DFT results

crystal & symmetry & system & functional & remark & result \\
\hline
amorphous phase of In-Ga-Zn-O with 3:1:2 cation stoichiometry & - & O atom (bonded to 2 In, 1 Ga and 1 Zn; 3.75 Å from the defect) at interstitial H (charge -1; as a hydroxyl; nearest metals Zn at 2.3 Å, Zn at 2.5 Å, In at 2.8 Å, In at 2.8 Å and Zn at 2.9 Å) & r²SCAN & such values missed their lab check; a learned potential made the glass; it may ionize in a larger cell; metals trap two of the electrons, and in HSE06 such forms are almost never as stable as charge +1 & ¹⁷O quadrupolar coupling constant C_Q 2.02 MHz; η$_{Q}$ 0.41 \\
dissociative electron attachment to gas-phase MnOF yielding F⁻ and MnO & - & - & CCSD(T)//ωB97X-D3(BJ) & not checked against measurements & thermodynamic threshold (T = 0 K) 1.53 eV \\
isolated system of one neutral xenon atom and one neutral barium atom & - & lowest state identified, atoms colliding head-on, vs. initial relative kinetic energy & scalar-relativistic PBE0 & not checked against measurements & internuclear separation at closest approach for E = 1000 eV 0.755 angstrom; internuclear separation at closest approach for E = 3000 eV 0.539 angstrom \\
N:Hf$_{0.5}$Zr$_{0.5}$O$_{2}$ (antipolar Pbca, N on 6.25% of anion sites, compensating V_O on 3.12% of O sites) & - & fully relaxed, single Hf$_{16}$Zr$_{16}$O$_{58}$N$_{4}$ SQS & DFT-LDA & not checked against measurements & pseudocubic short-axis length 4.982 angstrom; intermediate axis length of the pseudocubic unit cell 5.050 angstrom; maximum pseudocubic lattice parameter 5.160 angstrom \\
LuPd2Si & Pnma & r2SCAN structure, axes c < b < a & LAK + Boltzmann transport with a constant mean free path & not checked against measurements & transverse Lorentz-force magnetoresistance Δρ/ρ (mean over three axes, B × MFP = 100 T nm) 2.6 %; transverse Lorentz-force magnetoresistance Δρ/ρ (mean over three axes, B × MFP = 1000 T nm) 62 %; three-axis-averaged longitudinal orbital magnetoresistance at Bλ = 100 T·nm 1.5 %; three-axis-averaged longitudinal orbital magnetoresistance at Bλ = 1000 T·nm 24 % \\
initially clean Ir(111) after adsorption of 11.8 F atoms per nm² & - & removal of one surface atom as IrF6(g), lateral cell area of 0.76 nm² & r2SCAN+rVV10 & not checked against measurements; an upper bound & ΔE$_{removal}$ at the most favorable site found, with any ligands drawn from the surface 6.36 eV \\
HfO$_{2}$:Ce (Pca2₁, Ce on 18.8% of cation sites) & - & fully relaxed, single Hf$_{26}$Ce$_{6}$O$_{64}$ SQS & r²SCAN & not checked against measurements & tr(ε$_{∞}$)/3 5.14 \\
added Re atom in a-Ta$_{2}$N & - & seeded in the largest open-volume sites and relaxed, site-averaged & RPBE on r2SCAN geometries & not checked against measurements; a learned potential made the glass & formation energy in the Re-rich limit (bulk Re reference) 0.64 eV \\
reaction MoH2Cp2* → MoHCp2* + H* on Mo(110) precovered with 4.6 H per nm² & - & simulation cell of 1.75 nm² in the surface plane & RPBE//rev-vdW-DF2 & the clean surface's value is doubtful & ΔE$_{TS}$ relative to the clean surface (gas-phase reference for both) 0.12 eV \\
isolated system of one neutral nickel atom and one neutral thallium atom & - & lowest state identified, atoms colliding head-on, vs. initial relative kinetic energy & scalar-relativistic MP2 & not checked against measurements; lacks spin-orbit coupling, which matters here; far from CCSD(T), as second order isn't enough & internuclear separation at closest approach for E = 1 eV 1.804 angstrom; internuclear separation at closest approach for E = 3 eV 1.731 angstrom \\
amorphous In-Ga-Zn oxide (In:Ga:Zn = 1:1:2) & - & interstitial H (charge 0; as H on metal; nearest metals Zn at 1.7 Å, In at 2.2 Å, Zn at 2.4 Å, Zn at 2.6 Å and Zn at 3.2 Å) & LAK on r2SCAN geometries & not checked against measurements; a learned potential made the glass; the structure isn't a minimum in HSE06; this form is never the stable one in HSE06 & rms width of the whole ESR spectrum from In, Ga and H hyperfine coupling 20.1 mT; root-mean-square width of the entire electron spin resonance spectrum arising from indium, gallium and hydrogen hyperfine interactions (neglecting the nucleus that broadens it most) 13.6 mT; effective fraction of the ~160-atom cell over which the spin is delocalised (participation ratio) 0.048 \\
the reaction AlHF2* → AlF2* + H* on Al-terminated Al3Ta(110) & - & - & optB88-vdW//rev-vdW-DF2 & this method puts whole depositions too far uphill & surface reaction energy ΔE, each adsorbate in its own cell 0.79 eV \\
tetragonal (P42/nmc) ZrO2 with Sc on 6.25% of the cation sites and Ta on 6.25% of the cation sites & - & stress-free, one quasi-random Zr28Sc2Ta2O64 cell & HSE & the same calculation in r2SCAN+rVV10 missed its lab check & one third of the trace of the static dielectric tensor at fixed strain 56.8; ε$_{min}$^S (static, smallest principal value) 18.7; intermediate principal static κ at fixed strain 71.3; highest principal static k value at fixed strain 80.2 \\
aqueous [YCl(H2O)7]²⁺ & - & dodecahedral, singlet & B3LYP-D4/C-PCM with 12 explicit outer waters & a species may have a lower form & mean Y–Cl bond distance 2.875 angstrom; Y–water bond distance (avg.) 2.419 angstrom; number of hydrogen bonds donated to outer-sphere water molecules 14; no. of H-bonds accepted from outer H₂O 7 \\
a 4-atom Al cluster on bare β-Mo2N(001) & - & lowest form found, unreacted with the surface & r2SCAN+rVV10 & this method missed its lab check; the slab's magnetism may be an artefact & island binding energy per atom with respect to well-separated adatoms (> 0 if bound) 0.22 eV; binding energy of one atom to the rest of the adsorbed cluster, relative to an isolated adatom (positive if bound) 0.25 eV; formation energy per atom with respect to bulk metal -0.55 eV; energy released per atom on forming the adsorbed cluster from free gas-phase atoms (positive if exothermic) 4.29 eV; binding energy relative to separate adsorbed clusters of 2 and 2 atoms (positive if bound) 0.60 eV \\
unsupported 8-cation-layer Hf$_{0.5}$Zr$_{0.5}$O$_{2}$ (011) slab cleaved from the monoclinic P21/c phase & - & alternating Hf/Zr planes, under -3% in-plane biaxial strain, no adsorbates & one-shot HSE06 on r2SCAN+rVV10 orbitals and geometries & this method missed its lab check; the k-mesh can miss a band edge & ionisation potential from the bulk valence band maximum at the higher-vacuum-level face 8.35 eV; E$_{vac}$ − E$_{VBM}$(bulk) on the side with the lower vacuum level 8.26 eV \\
Mg-doped rutile TiO$_{2}$ with 1 Mg replacing Ti and 1 O vacancy per 8 formula units & - & monodomain (110) epilayer, 0% biaxial strain, most stable arrangement identified, sp. gr. Cm, ideal rutile crystal axes a ≤ b, constant-strain conditions at 0 K & GGA-PBEsol & the same calculation in r2SCAN+rVV10 missed its lab check; for one orientation of the dopants; the cell is polar, so this may be a frozen ferroelectric's response; undoped rutile TiO2 comes out much too soft & lowest principal value of the static dielectric constant κ 71.7; median eigenvalue of the static permittivity tensor ε$_{s}$ 102; static dielectric constant κ along the highest-permittivity principal axis 141 \\
an O vacancy near the interface of orthorhombic Hf0.5Zr0.5O2(100) on amorphous SiO2 & - & 0.7 Å into the orthorhombic Hf0.5Zr0.5O2 from interface 1, total charge 0, reaction: the O vacancy + H2 → 2 H on its cations & HISS & one path at one site in one model; the H2 is bound to the site; a doubtful saddle; no saddle lies above both ends; more than one step, with one saddle converged; not checked against measurements & reverse reaction barrier 2.24 eV \\
dissociative ionization of gas-phase BH$_{2}$(OH) by electron impact to give BH(OH)⁺ + H + 2e⁻ & - & - & r2SCAN-D4//ωB97X-D3(BJ) & not checked against measurements & thermodynamic threshold (T = 0 K) 11.36 eV \\
amorphous InGaZnO$_{4}$ with a low mass density of 5.53 g cm⁻³ & - & In atom (bonded to 6 O at 2.08 to 2.28 Å), pristine structure from quench run 2 & r2SCAN with semicore states & such values missed their lab check, which had only other elements; a learned potential made the glass; the sign means little, as η is near 1 & ¹¹⁵In quadrupolar coupling constant C_Q -175 MHz \\
amorphous HfO$_{2}$ surface with an OH density of 6.7 nm⁻² & - & reaction O-H* + Hf(NMe2)4 → O-Hf(NMe2)3* + HNMe2 (Hf(NMe2)4 = tetrakis(dimethylamido)hafnium) at a full inhibitor layer of methoxytrimethylsilane (bound by SiMe3(OMe) + H* → SiC3H9* + CH4O; 2.5 per nm²), 1.19 nm² surface unit cell, gas-phase pressure of 10 Pa & transition-state theory on optB88-vdW//r2SCAN+rVV10 & not checked against measurements; a surface atom is drawn up, over an unknown barrier; one patch of a glass that a learned potential made; the top may be a constrained point on the way into the layer; with estimated vibrations & log10(net TOF / s⁻¹) at 150 °C, without competing reactions -10.2; log10(net TOF / s⁻¹) at 250 °C, without competing reactions -9.3; log10(net TOF / s⁻¹) at 350 °C, without competing reactions -8.7 \\
Cl atom loss from gaseous BCl$_{2}$Br to form BClBr & - & - & CCSD(T)//ωB97X-D3(BJ) & not checked against measurements & BDE at 0 K 5.01 eV \\
amorphous In-Ga oxide (In:Ga = 2:1) & - & O atom (bonded to 3 In and 1 Ga at 1.88 to 2.26 Å), defect-free, quenched sample 2 & r2SCAN with semicore states & such values missed their lab check; a learned potential made the glass & ¹⁷O quadrupolar coupling constant C_Q -1.95 MHz \\
H atom loss from gaseous Hf(O)H to form HfO & - & - & PBE0-D3(BJ)//ωB97X-D3(BJ) & not checked against measurements & BDE at 0 K 2.33 eV \\
nitrogen incorporated in place of oxygen in an amorphous oxide of In, Ga and Zn in the atomic ratio 2:1:2 & - & oxygen position formerly bound to zinc (1.96 Å) and indium (2.10, 2.18, 2.33 Å), electron chemical potential at the CBM, atomic references ½N$_{2}$ and ½O$_{2}$ & DD-PBE0 & a learned potential made the glass; not checked against measurements, and a related check on crystals missed; one site in one model; may include the glass's own relaxation & E$_{f}$ (q = -1) 3.89 eV \\
non-crystalline MgSiO$_{3}$ & - & one H2 molecule, min.-energy site, 1 cell, d(center–nearest atom) = 2.22 Å in pristine glass, min. contact d(H···Mg) = 2.21 Å & PBE0-D3(BJ) on r2SCAN+rVV10 geometries & not checked against measurements; a learned potential made the glass & gas insertion energy E$_{ins}$ (w.r.t. the free gas, negative for binding) -0.16 eV \\
gaseous W(vinyl)F5 & - & - & PBE0-D3(BJ) & - & d_W-C (central atom-ligand bond) 2.091 angstrom; d$_{min}$(W-F), central atom to ligand 1.844 angstrom; largest W-F separation between central W and a ligand F 1.862 angstrom; partial charge on the central W from IAO population analysis 2.33 e; net atomic charge of the central tungsten atom by Bader partitioning 3.30 e \\
amorphous phase of In-Ga-Zn-O with 1:3:2 cation stoichiometry & - & H atom (of a hydroxyl; nearest O at 0.991 and 1.69 Å; its O has Ga at 1.90 Å (which has 4 O), Ga at 1.96 Å (4 O)) at interstitial H (charge -1; as a hydroxyl; nearest metals Ga at 2.4 Å, Ga at 2.5 Å, Ga at 2.5 Å, Ga at 2.7 Å and In at 3.3 Å) & r²SCAN & such values missed their lab check, which had only other elements; a learned potential made the glass; it may ionize in a larger cell; metals trap two of the electrons, and in HSE06 such forms are almost never as stable as charge +1 & ²H NMR quadrupolar coupling parameter C_Q 0.212 MHz; η$_{Q}$ 0.10 \\
amorphous Al$_{2}$O$_{3}$ surface with an OH density of 7.2 nm⁻² & - & inhibitor layer of trimethoxy(phenyl)silane (bound by SiPh(OMe)3 + H* → SiC8H11O2* + CH4O), lateral cell area: 1.11 nm² & ωB97M-V//r2SCAN+rVV10 & r2SCAN+rVV10 missed its lab check on layers' densities and losses; one patch of a glass that a learned potential made; sensitive to the site; the slab has a lower form & differential adsorption reaction energy per molecule, 0 → 0.9 molecules/nm² (negative = exothermic) -1.25 eV; differential adsorption reaction energy per molecule, 0.9 → 1.8 molecules/nm² (negative = exothermic) -1.10 eV \\
gas-phase reaction In(OiPr)3 + NH3 → In(NH2)(OiPr)2 + iPrOH & - & - & CCSD(T)//PBE0-D3(BJ) & not checked against measurements; the saddle lies below the separated products; the reactants first form a complex; the barrier from the reactants' complex may be much higher & ΔH‡ (298 K), one step, relative to separated reactants -34.6 kJ mol⁻¹ \\
the aqueous conversion of [Y(OH)2(H2O)5]⁺ (capped octahedral, singlet) to [Y(OH)2(H2O)6]⁺ (dodecahedral, singlet) & - & balanced by liquid water & ωB97M-V/SMD//B3LYP-D4 with no outer waters & not checked against measurements & ΔG°(25 °C) 5.5 kJ mol⁻¹ \\
Pca2₁ HfO$_{2}$ with Y on 3.12% and Nb on 3.12% of the cation sites & - & fully relaxed, one Hf$_{30}$YNbO$_{64}$ special quasirandom structure (SQS), single-domain, x_1 along the long axis and x_3 along P, with P referenced to fluorite & r²SCAN & not checked against measurements & elastic constant C$_{44}$ 95 GPa; elastic constant C$_{55}$ 90 GPa; elastic constant C$_{66}$ 133 GPa \\